First-principles data

With LDA on r2SCAN+rVV10 geometries, we obtain for a t-ZrO2 (001) slab in vacuum (P42/nmc, 6 cation layers) (Miller indices referred to a 3.6 × 3.6 × 5.2 Å cell, under +1.5% biaxial strain, clean surfaces) (remark: not checked against measurements) an E_rel of the parent bulk at equal strain (ref. unstrained bulk m-phase, P21/c) of 115.3 meV per cation. With r2SCAN on r2SCAN+rVV10 geometries, we obtain for a (111) slab in vacuum with 5 cation layers cleaved from bulk cubic HfO2 (space group P-43m) (at +1.5% biaxial strain, bare, held to its symmetry) (remark: not checked against measurements) an E_rel of the parent bulk at equal strain (ref. unstrained bulk m-phase, P21/c) of 184.8 meV per cation.